First-principles data

## ordered Ga0.5Al0.5Te (space group P-6m2)
r2SCAN meta-GGA results
shear modulus G: 12 GPa
modulus of elasticity: 29 GPa